Simulation summary

Within r2SCAN, sulfur incorporated on the chlorine sublattice (S_Cl) (site 2 of 3) in RbCl3 [P-1] (substitution level 1/18) is found to have a total spin magnetic moment of the cell of 1 Bohr magnetons and a max. atomic spin moment ms of 0.461 Bohr magnetons.

Within MACE-MPA-0 (machine-learned potential), the (010) surface plane of Cs2Tl3Cl5 [C2/m] (film thickness 9.1 Å) is found to have a surface energy per unit area of 0.13 J m⁻².